DFT results

crystal & symmetry & functional & E_f [eV/atom] \\
\hline
rhombohedral Pd4Al3Si & R3 & PET-MAD-S 1.6 (machine-learned potential) & -0.84 \\
Ge2SSe & Pmn21 & vdW-DF & -0.37 \\
tetragonal ZrLiPb2 & P4/nmm & PET-MAD-S 1.6 (machine-learned potential) & -0.24 \\
Pt7NiGe4Si4 & Pm & SevenNet-l3i5 (machine-learned potential) & -0.56 \\